Simulation summary

| formula | case | method | remark | segregation energy at the most stable site, relative to the most stable site in bulk Ru (negative = bound) [eV] |
|---|---|---|---|---|
| H-decorated (11-22)[1-100] symmetric tilt grain boundary in hcp Ru | solute concentration per unit boundary area: 1.06 nm⁻² | PBEsol | the same calculation in r2SCAN missed its lab check | -0.13 |